Calculated properties

Ca2PtPd3Si4 (C222), Al atom occupying a Si lattice site (AlSi) (site 3 of 3), 1 of 12 replaced by DFT-PBEsol => density of states N(E) averaged over approximately EF ± 0.4 eV 0.440 states/eV per atom
ScV2AlO6 (R3), neutral O vacancy defect (Va_O) (site 2 of 2), supercell size: 40 atoms by DFT-r2SCAN (remark: doubtful: the cells may differ in a second way, such as a distortion that only some of them made, so their differences needn't come from the stated change) => density of states N(E) averaged over approximately EF ± 0.4 eV 0.230 states/eV per atom, largest single-site spin moment (m_max) 1.846 μB
CoNi2 (C2/c) by DFT-r2SCAN => volume per atom 11 Å3/atom
BaNi2Al9 (P6/mmm), Cu substituting for Ni, 1 in 4 by DFT-HSE06 => density of states N(E) averaged over approximately EF ± 0.4 eV 0.307 states/eV per atom